First-principles data

crystal	space group	functional	average electron effective mass [m_e]
Na4Cu3FeO8	R-3m	r2SCAN+U	1.50
Tl2Sm2NpS6	C2/m	r2SCAN+rVV10	4.20
Fr2KTlCl6	Fm-3m	r2SCAN+rVV10	0.64
C2H6BaN8O4	C2/c	r2SCAN+rVV10	4.80
FrLi2P	Pmmn	r2SCAN+rVV10	0.24
Na3Sr3Sb2As	P-62m	r2SCAN+rVV10	0.32
Cs2RbCrCl6	Fm-3m	r2SCAN+U+rVV10	15.00
Na2AgCaF6	P1	DFT (r2SCAN)	15.00
FeAlW2O8	P-1	r2SCAN+U	28.00
Cs4PtAs2	R-3m	r2SCAN+rVV10	1.80
Ru3(CO)6Cl6·8H2O	P-1	r2SCAN+rVV10	12.00
Bi2MoO6	Cmce	DFT (r2SCAN)	0.38
LiPbYF6	P-31c	DFT (r2SCAN)	1.10
SrV(PO4)2	C2/m	r2SCAN+U	7.10
Cs3TiF6	Immm	r2SCAN+U	8.80
GdFeO4	I41/amd	r2SCAN+U	1.60
C4H10ClNO	P-1	r2SCAN+rVV10	1.40
Tl3At2Br	Immm	r2SCAN+rVV10	0.29
U2Se3S	C2/m	r2SCAN+rVV10	7.40
monetite (CaHPO4)	P1	DFT (r2SCAN)	0.54
CaEu2(BO3)2	C2/m	DFT (r2SCAN)	0.75
C16H18NPS2	P-1	r2SCAN+rVV10	12.00
Mg4Co5Te3O18	C2/c	r2SCAN+U	0.42
Cs2NbF6	C2/m	DFT (r2SCAN)	36.00